First-principles data

1. cubic ZrO2 [Fm-3m]: PET-MAD-S 1.6 (machine-learned potential) minimum optical phonon frequency ω_min at the Γ point (imaginary modes negative) 246.0 cm⁻¹
2. rhombohedral intermetallic NiAu₂CdZn₄ [R-3m]: MACE-MPA-0 (machine-learned potential) minimum optical phonon frequency ω_min at the Γ point (imaginary modes negative) 38.90 cm⁻¹